Compound & System & Method & Remark & Result \\
\hline
transition state of the gas-phase abstraction Ni(acac)2 + OH → Ni(CH3C(O)CHC(CH2)O)(acac) + H2O & quartet path; acac: acetylacetonate & ωB97X-D3(BJ) & - & modulus of the imaginary frequency ω‡ 1029 cm⁻¹; d(Ni–O) of the additional bond between the reactants 1.97 Å; Ni-O MBO (additional reactant–reactant bond) 0.58; net Hirshfeld charge on the first reactant moiety 0.24 e; net spin population on the first reactant fragment 2.93 \\
TS of the ligand exchange VOCl3(g) + Al(CH3)3(g) → VO(CH3)Cl2(g) + Al(CH3)2Cl(g) & singlet reaction channel & ωB97X-D3(BJ) & - & modulus of the imaginary frequency ω‡ 74 cm⁻¹; d(O–Al) of the additional bond between the reactants 1.81 Å; O-Al MBO (additional reactant–reactant bond) 0.72; net Hirshfeld charge on the first reactant moiety -0.30 e \\
transition state for CH3CH2OH + cyclo[OSiH2OSiH2] → CH3CH2OSiH2OSiH2OH in the gas phase & singlet path; second reactant: a molecular model of a siloxane ring of two Si; surface modeled: silica & ωB97X-D3(BJ) & - & modulus of the imaginary frequency ω‡ 458 cm⁻¹; net Hirshfeld charge on the first reactant moiety 0.27 e \\
the transition state of the gas-phase oxidative addition Co(CH2CHCH2)(CO)2 + H2O → CoH(CH2CHCH2)(OH)(CO)2 & singlet path & ωB97X-D3(BJ) & - & modulus of the imaginary frequency ω‡ 1005 cm⁻¹; net Hirshfeld charge on the first reactant moiety 0.17 e \\
transition state of the gas-phase ligand exchange Pt(CH3)2(cod) + SiH2Cl2 → Pt(CH3)(cod)Cl + SiH2ClCH3 & singlet path; cod: 1,5-cyclooctadiene & ωB97X-D3(BJ) & - & modulus of the imaginary frequency ω‡ 60 cm⁻¹; d(Pt–Si) of the additional bond between the reactants 2.97 Å; Pt-Si MBO (additional reactant–reactant bond) 0.12; net Hirshfeld charge on the first reactant moiety 0.54 e \\
transition state of the gas-phase reaction CoCp2 + Si(NH2)4 → Co(NHSi(NH2)3)Cp + CpH & doublet path; second reactant: a molecular model of an amino group; surface modeled: silicon nitride & ωB97X-D3(BJ) & another of the model's groups binds in the highest saddle, which may lie too low & modulus of the imaginary frequency ω‡ 1349 cm⁻¹; d(Co–Si) of the additional bond between the reactants 2.60 Å; Co-Si MBO (additional reactant–reactant bond) 0.13; d(Co–N) of the additional bond between the reactants 2.00 Å; Co-N MBO (additional reactant–reactant bond) 0.54; net Hirshfeld charge on the first reactant moiety -0.17 e \\
the transition state of the gas-phase oxidative addition WCp2 + SiH2Cl2 → WH(SiHCl2)Cp2 & triplet path & ωB97X-D3(BJ) & - & modulus of the imaginary frequency ω‡ 284 cm⁻¹; d(C–Si) of the additional bond between the reactants 2.83 Å; C-Si MBO (additional reactant–reactant bond) 0.13; net Hirshfeld charge on the first reactant moiety 0.38 e; net spin population on the first reactant fragment 1.79 \\
transition state of the gas-phase reaction MoH2Cp2 + HOSiH2OSiH2OH → MoH(OSiH2OSiH2OH)Cp2 + H2 & singlet path; second reactant: a molecular model of a pair of neighbouring silanols; surface modeled: silica & ωB97X-D3(BJ) & - & modulus of the imaginary frequency ω‡ 571 cm⁻¹; d(Mo–H) of the additional bond between the reactants 2.41 Å; Mo-H MBO (additional reactant–reactant bond) 0.17; net Hirshfeld charge on the first reactant moiety 0.63 e \\
transition state of the gas-phase silylation Ta(N(CH3)2)5 + SiH4 → Ta(N(CH3)2)4(SiH3) + HN(CH3)2 & singlet reaction channel & ωB97X-D3(BJ) & - & modulus of the imaginary frequency ω‡ 1380 cm⁻¹; d(Ta–H) of the additional bond between the reactants 2.06 Å; Ta-H MBO (additional reactant–reactant bond) 0.21; net Hirshfeld charge on the first reactant moiety 0.12 e \\
transition state of the gas-phase reaction Ru(C2H5)Cp(CO) + Si(OH)2(OSiH3)2 → RuH(OSi(OH)(OSiH3)2)(C2H5)Cp(CO) & singlet path; second reactant: a molecular model of a geminal silanol; surface modeled: silica & ωB97X-D3(BJ) & - & modulus of the imaginary frequency ω‡ 1130 cm⁻¹; net Hirshfeld charge on the first reactant moiety 0.26 e \\
the transition state of the gas-phase protolysis AlF3 + HCOOH → Al(HCOO)F2 + HF & singlet path & ωB97X-D3(BJ) & - & modulus of the imaginary frequency ω‡ 234 cm⁻¹; net Hirshfeld charge on the first reactant moiety -0.07 e \\
the transition state of the gas-phase oxidative addition Ru(cod)(CO)2 + NH3 → RuH(NH2)(cod)(CO)2 & singlet path; cod: 1,5-cyclooctadiene & ωB97X-D3(BJ) & - & modulus of the imaginary frequency ω‡ 1363 cm⁻¹; net Hirshfeld charge on the first reactant moiety 0.14 e \\
transition state of the gas-phase ligand exchange In(CH3)3 + SiH3N(CH3)2 → In(N(CH3)2)(CH3)2 + SiH3CH3 & singlet reaction channel & ωB97X-D3(BJ) & - & modulus of the imaginary frequency ω‡ 313 cm⁻¹; d(In–Si) of the additional bond between the reactants 3.01 Å; In-Si MBO (additional reactant–reactant bond) 0.12; net Hirshfeld charge on the first reactant moiety 0.09 e \\
transition state of the gas-phase ligand exchange Pt(MeCp)(CH3)3 + BH3 → PtH(MeCp)(CH3)2 + BH2CH3 & singlet reaction channel & ωB97X-D3(BJ) & - & modulus of the imaginary frequency ω‡ 203 cm⁻¹; d(H–B) of the additional bond between the reactants 1.59 Å; H-B MBO (additional reactant–reactant bond) 0.21; net Hirshfeld charge on the first reactant moiety 0.18 e \\
the transition state of the gas-phase protolysis MoH2Cp2 + N2H4 → MoH2(NH2NH)Cp + CpH & singlet path & ωB97X-D3(BJ) & - & modulus of the imaginary frequency ω‡ 1291 cm⁻¹; net Hirshfeld charge on the first reactant moiety -0.19 e \\
the transition state of the gas-phase silylation Cu(iPr-amd) + SiH4 → Cu(SiH3) + HiPr-amd & singlet path; HiPr-amd: N,N'-diisopropylacetamidine, iPr-amd: N,N'-diisopropylacetamidinate & ωB97X-D3(BJ) & - & modulus of the imaginary frequency ω‡ 1191 cm⁻¹; d(Cu–H) of the additional bond between the reactants 1.64 Å; Cu-H MBO (additional reactant–reactant bond) 0.40; net Hirshfeld charge on the first reactant moiety 0.13 e \\